## clean Co(0001) surface, surface Co atom (bonded to 9 Co, and to Si of the adsorbate; 0.1 Å below the adsorbate-free surface's top heavy atom; one of 3 alike) beside reacted SiBr4 (split into BrSi (on Co) and 3 × Br (on Co)), surface coverage 1.19 nm⁻²
RPBE ΔSCF on r2SCAN+rVV10 geometries results
remark: its lab check passed, but had no case like this; other products may be lower; about the mean of a spin-split line
Co 2p3/2 core-level shift with respect to the substrate line: -0.02 eV